Calculated properties

Q: What does DFT (r2SCAN) give for Fe4PtPd [F-43m]?
A: The stiffness matrix element C44 is 115.6 GPa, the largest local magnetic moment (spin contribution) is 2.918 Bohr magnetons and the Poisson's ratio νH in the Hill approximation is 0.296.

Q: What does MACE-MPA-0+D3(BJ) (machine-learned potential) give for Zn2GeSiAs4 [I-4]?
A: The stiffness matrix element C44 is 41.90 GPa, the Poisson's ratio νH in the Hill approximation is 0.325, the speed of sound (longitudinal, polycrystalline) is 4.778 km s⁻¹, the transverse acoustic velocity vT in polycrystalline form is 2.430 km s⁻¹ and the Debye temperature derived from elastic moduli is 289.3 K.